tetragonal Ga1 Ni1 Se2 [P-4m2, tetragonal] (at 1.5 GPa) was studied in DFT (PBEsol), where its density of states within about 0.2 eV of the Fermi level equals 0.626 states/eV per atom and its mean Fermi velocity equals 3.170 10⁵ m/s.

Within DFT (r2SCAN), tetragonal Mo1 Ta6 [I4/mmm, tetragonal] (-4.5% biaxial strain in the (110) plane) is found to have a density of states within about 0.2 eV of the Fermi level of 1.095 states/eV per atom, an energy relative to the unstrained cell of 70.22 meV/atom and a mean in-plane stress, positive in tension of -14.88 GPa.

orthorhombic Co1 Ni2 [Cmcm, orthorhombic] was studied in PBEsol+SOC, where its density of states within about 0.2 eV of the Fermi level equals 1.197 states/eV per atom, its largest spin moment on one atom equals 1.680 μB and its largest orbital moment on one atom, in size equals 0.072 μB.

Within DFT (r2SCAN), CrB-type scandium monosilicide (+2% biaxial strain in the (100) plane) is found to have a density of states within about 0.2 eV of the Fermi level of 0.520 states/eV per atom, a mean Fermi velocity of 4.395 10⁵ m/s, an energy relative to the unstrained cell of 9.771 meV/atom and a mean in-plane stress, positive in tension of 4.126 GPa.

cubic Ga6 Mg2 N1 [Fm-3m, cubic] was studied in hybrid DFT (HSE06) (remark: doubtful), where its density of states within about 0.2 eV of the Fermi level equals 0.268 states/eV per atom.

orthorhombic Co1 Ir1 Ni2 Si4 [Pmm2, orthorhombic] was studied in DFT (r2SCAN), where its density of states within about 0.2 eV of the Fermi level equals 0.246 states/eV per atom, its spin polarisation near the Fermi level equals -18.52 % and its largest spin moment on one atom equals 0.485 μB.

IrPt5 [C2/m] (at 12 GPa) was studied in DFT (r2SCAN), where its density of states within about 0.2 eV of the Fermi level equals 1.411 states/eV per atom.

Within OFR2, trigonal C4 Hf1 Ti5 [P3m1, trigonal] (at 4 GPa) is found to have a density of states within about 0.2 eV of the Fermi level of 0.325 states/eV per atom.

Co [Pm-3n] was studied in DFT (PBEsol), where its density of states within about 0.2 eV of the Fermi level equals 1.160 states/eV per atom, its spin polarisation near the Fermi level equals -75.19 %, its shear modulus (Hill average) equals 77.18 GPa, its Young's modulus (Hill average) equals 208.6 GPa, its elastic constant C11 equals 438.9 GPa and its elastic constant C12 equals 131.8 GPa. Experimentally, Co (P63/mmc) has a shear modulus of 74.82 GPa (polycrystal, 298 K) and a Young's modulus of 203 GPa (polycrystal, 298 K).

orthorhombic Pd1 Si2 [Pnnm, orthorhombic] was studied in DFT (LDA), where its density of states within about 0.2 eV of the Fermi level equals 0.304 states/eV per atom.

rhombohedral Co1 Ge1 Sr2 [R3m, rhombohedral] (+2% uniaxial strain along [0001], other dimensions held) was studied in DFT (PBEsol), where its density of states within about 0.2 eV of the Fermi level equals 1.022 states/eV per atom.

tetragonal Al4 Nb1 Ni3 Ru2 [P4mm, tetragonal] was studied in DFT (r2SCAN), where its density of states within about 0.2 eV of the Fermi level equals 0.543 states/eV per atom.